Calculated properties

hybrid DFT (HSE06) predicts that the AgScTe2 (001) surface (P-42_1m) (13.7 Å thin film) has a calculated band gap of 1.53 eV.
DFT (r2SCAN) gives a neutral Hf vacancy in HfLaNO2 (I2_12_12_1) (30 atoms per supercell, pure elements as reference) a defect formation energy of 12.93 eV.
DFT (r2SCAN) predicts that a neutral In vacancy (site 4 of 6) in In3NP2 (Cm) (36 atoms per supercell, pure elements as reference) has a defect formation energy of 2.94 eV.
MACE-MPA-0 (machine-learned potential) predicts that Ba2CuNi (R3m) (remark: without LO-TO splitting) has a top optical phonon of 135 cm-1.
DFT (PBEsol) predicts that a neutral Ga vacancy (site 2 of 2) in CsGaSe2 (C2) (32-atom cell, from the pure elements) has a defect formation energy of 3.73 eV.
DFT (r2SCAN) gives a Pb dopant on a Sn site in Pt9Sn2Zn (P4/mmm) (on 1 of 8 sublattice sites) a density of states within about 0.4 eV of the Fermi level of 0.528 states/eV per atom.
DFT (r2SCAN) gives Pd substituting for Cu in V3Cu2 (I4/mmm) (1 in 10) a density of states within about 0.4 eV of the Fermi level of 0.752 states/eV per atom.
MACE-MPA-0+D3(BJ) (machine-learned potential) predicts that Ge2S4SiSnTe4 (P2) has a bulk modulus of 28 GPa.
DFT (PBEsol) predicts that the (010) surface of Nb2Co3Cu (Ama2) (4.1 Å film) has a density of states within about 0.2 eV of the Fermi level of 1.203 states/eV per atom, a spin polarisation near the Fermi level of -9.91 % and a largest spin moment on one atom of 1.068 μB.
DFT (r2SCAN) predicts that a neutral H interstitial defect in Au3Ba2Cu (Fmmm) (36-site supercell) has a largest shift of a host atom of 0.268 Å.
DFT (r2SCAN) gives a neutral N interstitial defect in Ag3Sc2 (I4/mmm) (25-site supercell) a density of states within about 0.4 eV of the Fermi level of 0.592 states/eV per atom.
DFT (r2SCAN) gives CuHf4Pd (P4/mmm) a volume of 18.9 Å³/atom.
hybrid DFT (HSE06) gives a film, in (001) orientation, of GeO2 (~10 Å thick) a calculated band gap of 4.39 eV.
r2SCAN+rVV10 predicts that the (001) surface of SrY2Ni4Ga2 (C2/m) (7.8 Å film) has a calculated band gap of 0.00 eV.
DFT (r2SCAN) predicts that the NTa3Zn2 (001) surface (P4_132) (6.9 Å thin film) has a mean distance to the nearest neighbour of 2.224 Å, a distance between the film's outermost nuclei of 6.042 Å and a shortest distance between two atoms of 1.954 Å.
r2SCAN+SOC predicts that neutral antisite Zr on the Hf sublattice (next to 3 C and 3 N) in CHf3N3Zr3 (Cm) (30-site supercell) has a density of states within about 0.4 eV of the Fermi level of 0.476 states/eV per atom.